{"formula": "a single Fe adatom on TiN(111), with a full layer of O in the places of the next N", "case": "unreacted with the surface", "xc": "RPBE", "remark": "the same calculation in r2SCAN+rVV10 missed its lab check; an idealized termination", "single-atom adsorption strength relative to the gas-phase atom (higher = more strongly bound) [eV]": 2.30}
{"formula": "isolated Mn adatom on Rh(111)", "case": "unreacted on the surface", "xc": "GGA-PBEsol", "remark": "the same calculation in r2SCAN+rVV10 missed its lab check", "single-atom adsorption strength relative to the gas-phase atom (higher = more strongly bound) [eV]": 3.98}
{"formula": "single Pt adatom on clean InP(110)", "case": "any adsorbate–surface reaction included", "xc": "GGA-PBEsol", "remark": "the same calculation in r2SCAN+rVV10 missed its lab check; an atom lies within the surface; it reacts with the surface, and a lower structure may well be missing; the program warned about an electronic state", "single-atom adsorption strength relative to the gas-phase atom (higher = more strongly bound) [eV]": 6.21}
{"formula": "single Ni adatom on β-Si3N4(10-10) with 4.5 NH2 and 4.5 NH per nm²", "case": "unreacted on the surface", "xc": "rev-vdW-DF2", "remark": "the same calculation in r2SCAN+rVV10 missed its lab check; may include a change of the surface itself; an atom lies within the surface; the program warned about an electronic state", "single-atom adsorption strength relative to the gas-phase atom (higher = more strongly bound) [eV]": 1.99}